First-principles data

1. TaRu2In in Fm-3m, no. 225, +2.25% shear strain between [110] and [001]: HSE06 hybrid DFT energy difference ΔE with respect to the unstrained lattice 3.636 meV atom⁻¹, shearing stress 3.283 GPa
2. lonsdaleite Ge, +3% biaxial strain in the (11-20) plane: DFT (PBEsol) energy difference ΔE with respect to the unstrained lattice 18.91 meV atom⁻¹, average of the two in-plane principal stresses (tension taken as positive) 4.322 GPa
3. AuCuFe2O4 in P-6m2, no. 187, -2.4% biaxial strain in the (0001) plane: PET-OMat-S (machine-learned potential) energy difference ΔE with respect to the unstrained lattice 9.896 meV atom⁻¹, average of the two in-plane principal stresses (tension taken as positive) -5.405 GPa
4. Cs2PoI6 in Fm-3m, +4.5% biaxial strain in the (110) plane: r2SCAN meta-GGA energy difference ΔE with respect to the unstrained lattice 10.53 meV atom⁻¹, average of the two in-plane principal stresses (tension taken as positive) 0.695 GPa